Formula, System, Theory, Average Si–host bond length in the topmost atomic layer [Å], avg. Si-host bond length (Si in atomic layer 2) [Å], Mean Si–host bond length with Si two atomic layers below the topmost layer [Å], "d̄_Si-host, fourth atomic layer [Å]", Average bond length between a Si atom in the sixth atomic layer and its host neighbors [Å]
clean (110) surface of InP, "neutral Si atom on In's site, 1.47 nm² surface cell", r2SCAN+rVV10, 2.27, 2.29, 2.30, 2.30, 2.33
clean (110) surface of GaP, "neutral Si atom on P's site, 1.25 nm² surface cell", r2SCAN+rVV10, 2.37, 2.37, 2.38, 2.36, 2.35